formula	space group	method	result
ZnTeO4	No. 14	HSE06	theoretical band gap 2.51 eV
TiTeS	No. 156	r²SCAN+D4	width of the hyperbolic range of photon energy 0.00 eV; chroma C* 9; lightness L* 69; redness a* -8; yellowness b* 4; least plasma energy over polarisations 0.50 eV